Calculated properties

formula; system; functional; remark; result
acetylacetone (enol) adsorbed on α-cristobalite SiO2(101) with 2.4 OSiMe3 and 2.4 OH per nm²; adsorbed as the whole molecule, 0.61 per square nanometre; RPA@PBEsol//r²SCAN+rVV10; "not checked against measurements; distant slab atoms move, so it may depend on the cell's size; one of several forms of this termination; at best metastable, as a reacted form is lower in r2SCAN+rVV10"; energy of adsorption, negative when adsorption is favorable -0.55 eV
Ru(acac)3 adsorbed on bare Mo(110); coverage 0.65 per nm², intact; r²SCAN+rVV10; "this method missed its lab check; partly dissociated, with a bond stretched by over 18%; at best metastable, as a reacted form is lower in r2SCAN+rVV10"; energy of adsorption, negative when adsorption is favorable -6.61 eV
SiF4 adsorbed on fluorinated monoclinic HfO2(001), with 7.6 bridging F per nm²; coverage 0.95 per nm², intact; r²SCAN+rVV10; "not checked against measurements; one of several forms of this termination; the surface is metastable, as it has a lower form; at best metastable, as a reacted form is lower in r2SCAN+rVV10"; energy of adsorption, negative when adsorption is favorable -1.19 eV
O2 adsorbed on Ir(111) precovered with 1.9 (MeCp) per nm²; 1.61 nm² cell; optB88-vdW//rev-vdW-DF2; the same calculation in rev-vdW-DF2 missed its lab check on clean surfaces; E_ad (negative = bound) -1.80 eV
AlMe3 adsorbed on GaAs(110), with one OH on each top Ga and one H on each top As; coverage 0.74 per nm², intact; RPBE-D3//r²SCAN+rVV10; "not checked against measurements; counts from the monomer, though the vapour can be largely dimers; the surface is metastable, as it has a lower form; at best metastable, as a reacted form is lower in r2SCAN+rVV10"; energy of adsorption, negative when adsorption is favorable -1.34 eV
OH adsorbed on fluorinated wurtzite ZnO(10-10), with 11.9 F per nm²; coverage 0.75 per nm², intact; HSE06-D3//r²SCAN+rVV10; "not checked against measurements; the gap nearly closes, so it's sensitive to the cell and method; the surface is metastable, as it has a lower form; a bond of the surface opens"; energy of adsorption, negative when adsorption is favorable -0.60 eV
HfCp(NMe2)3 adsorbed on β-Si3N4(0001) with 6.0 OH and 6.0 NH per nm²; coverage 0.67 per nm², intact; RPBE-D3//r²SCAN+rVV10; "not checked against measurements; the surface is metastable, as it has a lower form; at best metastable, as a reacted form is lower in r2SCAN+rVV10"; energy of adsorption, negative when adsorption is favorable -0.87 eV
tBuOH adsorbed on hydroxylated α-Al2O3(0001), with 15.3 bridging OH per nm²; coverage 0.73 per nm², intact; r²SCAN+rVV10; not checked against measurements; energy of adsorption, negative when adsorption is favorable -0.86 eV
SiMe2Cl2 adsorbed on Si(100)-(2×1), with one H on each dimer atom; adsorbed as the whole molecule, 0.85 per square nanometre; r²SCAN+rVV10; not checked against measurements; energy of adsorption, negative when adsorption is favorable -0.31 eV
AlH2(iPr-amd) adsorbed on Al-terminated θ-CuAl2(001); iPr-amd: N,N'-diisopropylacetamidinate; RPBE//rev-vdW-DF2; the same calculation in rev-vdW-DF2 missed its lab check; "E_ad (negative = bound) 0.10 eV; E_f (vs. Al(s), CH4(g), NH3(g), H2(g)) 8.04 eV"
CH3F on the hydroxylated (001) facet of anatase-phase TiO2 carrying 4.7 terminal OH groups per nm²; adsorbed as the whole molecule, 0.78 per square nanometre; rev-vdW-DF2//r²SCAN+rVV10; "not checked against measurements; the real surface's reconstruction is left out"; energy of adsorption, negative when adsorption is favorable -0.36 eV
W(CO)6(ads) on clean Cu(111); adsorbed as the whole molecule, 1.14 per square nanometre; r²SCAN+rVV10; "this method missed its lab check; at best metastable, as a reacted form is lower in r2SCAN+rVV10"; energy of adsorption, negative when adsorption is favorable -0.53 eV
CH3F adsorbed on W(110); -; optB88-vdW//rev-vdW-DF2; the same calculation in rev-vdW-DF2 missed its lab check; "E_ad (negative = bound) -0.38 eV; reaction energy to form it from the gases CH4, HF and H2 0.69 eV"
AlH(CH3)2* on Al/Co-terminated CoAl(110); -; r²SCAN+rVV10//rev-vdW-DF2; "the same calculation in rev-vdW-DF2 missed its lab check; some starts fell apart, so it may be short-lived; the slab's lower magnetic state isn't used"; "E_ad (negative = bound) -2.85 eV; formation energy relative to Al(s), CH4(g) and H2(g) -0.90 eV"
H2S(ads) on clean Ru(0001); adsorbed as the whole molecule, 0.99 per square nanometre; vdW-DF2; "the same calculation in r2SCAN+rVV10 missed its lab check; at best metastable, as a reacted form is lower in r2SCAN+rVV10"; energy of adsorption, negative when adsorption is favorable -0.48 eV